Calculated properties

compound; space group; theory; mixing energy relative to Cd₄SSeTe₂ and Zn₄SSeTe₂ in the R3m structure [meV/atom]
monoclinic Cd₂Zn₂SSeTe₂; Pm, No. 6; PBEsol; 11.50